Cl3KZn in Cmc21 was studied in rVV10, where its density equals 2.411 g/cm³, its mean distance to the nearest neighbour equals 2.434 Å, its lattice constant a equals 3.963 Å, its lattice constant b equals 20.38 Å, its lattice constant c equals 7.191 Å and its mean distance from the K site to its 5 nearest neighbours equals 3.045 Å.
Within r2SCAN, La2PTe in R-3m (fixed La2AsTe cell) is found to have a phonon-limited resistivity at 300 K of 37 μΩ cm.
Within HSE06, Au2BiCuIn in P3m1 is found to have a density of states within about 0.2 eV of the Fermi level of 0.299 states/eV per atom, an elastic constant C11 of 107.0 GPa, an elastic constant C12 of 81.98 GPa, an elastic constant C13 of 63.49 GPa, an elastic constant C33 of 109.5 GPa and an elastic constant C44 of 11.30 GPa.
Within r²SCAN+D3(BJ), cyclohexasulfur (S) (P = 1 GPa) is found to have a lowest optical phonon at the zone centre (negative if imaginary) of 105.0 cm⁻¹.